DFT results

compound; symmetry; case; method; remark; result
clean (100) facet of TiN; -; ordered monolayer of the phosphonic acid C6H7O3P (R-PO(OH)2 → RPO3* + H2, R = phenyl), 3.74 molecules per nm², 1 per cell; rev-vdW-DF2; "this kind of calculation missed its lab check; such tilts were far too large"; chain tilt θ_t away from the perpendicular to the surface 1 °
Mo; No. 229; under a constant hydrostatic pressure of 4 GPa, in tension along [111], other stresses relaxed, stress and strain counted from the hydrostatic state; r2SCAN meta-GGA; not checked against measurements; "ideal tensile strength (first maximum of the true stress) 33.9 GPa; critical engineering strain ε_c at peak tensile stress 25 %"
low-density a-InGaZnO₄ (ρ = 4.75 g/cm³); -; "In atom (neighbours O at 2.07, 2.08, 2.09, 2.26 and 2.49 Å; nearest metal Ga at 3.21 Å; 2.81 Å from the defect) at interstitial H (charge +1; as a hydroxyl; nearest metals In at 2.7 Å, In at 2.8 Å, Zn at 2.9 Å, In at 3.2 Å and In at 3.6 Å)"; r2SCAN ΔSCF; "not checked against measurements; a learned potential made the glass; includes a lasting rearrangement of the glass; without the cell's charged background, about 0.2 eV higher per unit of positive charge"; In 3d binding energy relative to the average for indium in the defect-free film 0.45 eV
an isolated pair of neutral Ne and Al atoms; -; lowest electronic state found, positive if the Al end is positive; scalar-relativistic r2SCAN; -; "electric dipole moment at an internuclear distance of 0.4 Å -2.90 D; electric dipole moment at an internuclear distance of 0.45 Å -2.96 D; electric dipole moment at an internuclear distance of 0.5 Å -2.98 D; electric dipole moment at an internuclear distance of 0.6 Å -3.03 D; electric dipole moment at an internuclear distance of 0.7 Å 0.15 D; electric dipole moment at an internuclear distance of 0.8 Å -2.62 D"
am-In₂O₃; -; "O atom (bonded to 4 In; 3.54 Å from the defect) at interstitial H (charge +1; as a hydroxyl; nearest metals In at 2.4 Å, In at 2.4 Å, In at 2.8 Å, In at 2.9 Å and In at 3.3 Å)"; r2SCAN meta-GGA; "such values missed their lab check; a learned potential made the glass"; "¹⁷O NMR quadrupolar coupling parameter C_Q -2.17 MHz; asymmetry parameter η of the electric field gradient tensor 0.66"
aqueous cleavage of the Si-O bond of Si(OSi(OH)3)(OH)2-OSi(OH)3 (a cluster model of SiO2) by HF; -; 3 further explicit waters, etchant at 1 mol/L, associative path; LC-ωPBE-D3(BJ)/SMD//B3LYP-D4; this method missed its lab check; free energy of the product complex with respect to the isolated reactants at 25 °C 6.8 kJ mol⁻¹
zinc-blende SiGe; -; hydrogen-boron pair (Hᵢ–B_{Ge}), an ordered alloy, charge 0, atom: Si with 1 H at 1.62 Å, 3 Ge at 2.39 Å and 1 B at 2.97 Å, 1.6 Å from the defect; r2SCAN ΔSCF; "such values missed their lab check; one k-point can split like atoms by about 0.3 eV; the frozen core may make Si's shifts 10 to 20% too large; less sure, as charge may have moved towards the hole"; final-state relaxation contribution to the Si 2p BE shift from the perfect-lattice value -0.05 eV
amorphous phase of In-Ga-Zn-O with 5:1:3 cation stoichiometry; -; "O atom (bonded to 4 In; 3.32 Å from the defect) at interstitial H (charge -1; as a hydroxyl; nearest metals Zn at 2.4 Å, In at 2.5 Å, In at 2.6 Å, In at 2.9 Å and In at 3.1 Å)"; r2SCAN meta-GGA; "such values missed their lab check; a learned potential made the glass; it may ionize in a larger cell; metals trap two of the electrons, and in HSE06 such forms are almost never as stable as charge +1; includes a lasting rearrangement of the glass"; "¹⁷O NMR quadrupolar coupling parameter C_Q -2.60 MHz; asymmetry parameter η of the electric field gradient tensor 0.60"
amorphous Si₂N₂O surface terminated with 1.7 NH₂, 3.4 OH and 3.4 NH groups per nm²; -; RuO4 adsorbed, 1.18 nm² cell; r2SCAN+rVV10; "an electron probably moves on adsorption; one patch of a glass that a learned potential made; the slab has a lower form"; "shortest adsorbate–surface O–H distance (O of the adsorbate, H of the surface) 2.24 angstrom; net Bader charge of the adsorbed molecule -0.09 e"
a single Au adatom on bare ZrN(100); -; unreacted with the surface; r2SCAN+rVV10; this method missed its lab check; E_bind vs. free atom (> 0 if bound) 3.52 eV
6.25 cat.% La-doped tetragonal ZrO₂ (P42/nmc) with 1.56% compensating plus 1.56% uncompensated vacancies on the O sites; -; stress-free, one quasi-random Zr30La2O62 cell; HSE06 on r2SCAN+rVV10 geometries; not checked against measurements; "highest occupied state relative to that of the ferroelectric Pca2_1 phase (anion alignment) -0.51 eV; conduction-band offset relative to the polar Pca21 phase (anion-aligned) 0.54 eV"
slab model of the antipolar orthorhombic Pbca ZrO₂ (001) surface (free-standing, 6 cation layers); -; indexed on a 10.1 × 5.3 × 5.1 Å cell, with 5 H2O taken up on each face per 53 Å² cell; PBEsol on r2SCAN+rVV10 geometries; the same calculation in r2SCAN+rVV10 missed its lab check; "surface formation energy (mean of both faces, relative to the crystal and free H2O at 0 K) -0.47 J m-2; adsorption energy per H₂O relative to the bare film (negative if favorable) -1.423 eV"